titanium aluminum nitride Ti6Al2N in P-3m1, (0001)-oriented surface, Ti3Al termination above N / r2SCAN / surface formation energy 2.04 J/m2
Y-Ga compound Y3Ga5 in Pnma, (100)-oriented surface, Ga termination above Ga and 2 Y / r2SCAN / surface formation energy 1.22 J/m2
lead(II) titanate in P2_1/m, (011)-oriented surface, Pb termination above O / r2SCAN / surface formation energy 0.55 J/m2
Zr-Cu compound Zr3Cu in P4/mmm, (110)-oriented surface, Zr3Cu termination above Zr3Cu / r2SCAN / surface formation energy 1.72 J/m2
La-Co-Al compound LaCoAl4 in Pmma, (101)-oriented surface, half a layer of Al termination above La / r2SCAN / surface formation energy 1.50 J/m2
silver oxide Ag3O in P-31m, (0001)-oriented surface, half a layer of O termination above 3 Ag / r2SCAN / surface formation energy 0.95 J/m2
CoC2O4·2H2O in C2/c, (001) surface, ending in 2 O over CH2, pattern: 1 of 2 that end so / r2SCAN+U+rVV10 / surface formation energy 0.32 J/m2
zirconium zinc nitride Zr2ZnN in Cmcm, (021)-oriented surface, ZrZn termination above N / r2SCAN / surface formation energy 2.09 J/m2
nickel palladium silicide Ni3PdSi4 in P2_1/m, (012)-oriented surface, 4 Si termination above Ni3Pd / r2SCAN / surface formation energy 1.54 J/m2
BaTiSe3 in P63/mmc, (21-30) surface, ending in half a plane of Se over Se (out of BaSe), Ba (out of BaSe), half a plane of Se and 2 Ti / r2SCAN+rVV10 / surface formation energy 0.48 J/m2
Mg-Ag-Zn compound Mg8AgZn2 in C2/m, (010)-oriented surface, Mg8AgZn2 termination above Mg8AgZn2 / r2SCAN / surface formation energy 0.80 J/m2
lithium strontium nickel nitride Li3Sr3Ni4N4 in Immm, (101)-oriented surface, half a layer of Sr termination above Li / r2SCAN / surface formation energy 0.86 J/m2